At the GGA-PBEsol level, anti-CdI2-type ditantalum carbide(11-20) (4.6-Å-thick slab) shows an average DOS within approximately ±0.2 eV of the Fermi level of 0.790 states/eV per atom.
At the DFT-LDA level, orthorhombic tungsten diphosphide(010) (5.5-Å-thick slab) shows an average DOS within approximately ±0.2 eV of the Fermi level of 0.812 states/eV per atom.
At the GGA-PBEsol level, Ag3CuSn2(010) in Immm (6.3-Å-thick slab) (remark: doubtful) shows an average DOS within approximately ±0.2 eV of the Fermi level of 0.397 states/eV per atom.
According to GGA-PBEsol, ordered Hf0.5Ti0.5Ge in Amm2 has an average DOS within approximately ±0.2 eV of the Fermi level of 0.457 states/eV per atom and an average v_F of 3.941 10⁵ m/s.
At the GGA-PBEsol level, a (11-20)-oriented film of elemental antimony (Sb) (thickness ≈ 11 Å, Sn substituted for the outermost Sb) shows an average DOS within approximately ±0.2 eV of the Fermi level of 0.579 states/eV per atom.
At the r²SCAN+SOC level, the (010) surface of VW3 in Cmmm (8.9 Å film) shows an average DOS within approximately ±0.2 eV of the Fermi level of 0.752 states/eV per atom.
According to GGA-PBEsol, a (101)-oriented film of PtPd (approximately 14 Å thick, {111} in cubic notation, with ruthenium replacing the outermost platinum) has an average DOS within approximately ±0.2 eV of the Fermi level of 1.722 states/eV per atom, a DOS spin polarization near E_F of 2.19 % and a maximum local spin moment of 0.182 Bohr magnetons.
According to optB88-vdW, AuTl2 in I4/mcm has an average DOS within approximately ±0.2 eV of the Fermi level of 0.388 states/eV per atom.
According to r²SCAN+D3(BJ)+SOC, dibarium nitride (Ba2N) in R-3m has an average DOS within approximately ±0.2 eV of the Fermi level of 0.504 states/eV per atom and an average v_F of 3.205 10⁵ m/s.
According to GGA-PBEsol, the (100) surface of NiCu6 in C2/m (4.1 Å film) has an average DOS within approximately ±0.2 eV of the Fermi level of 0.473 states/eV per atom.
At the BLYP level, L11 PtCu(10-10) (6.2-Å-thick slab) shows an average DOS within approximately ±0.2 eV of the Fermi level of 0.749 states/eV per atom.
At the GGA-PBE level, L12 TiCo3(111) (8.2-Å-thick slab) shows an average DOS within approximately ±0.2 eV of the Fermi level of 1.054 states/eV per atom, a DOS spin polarization near E_F of -47.41 % and a maximum local spin moment of 1.253 Bohr magnetons.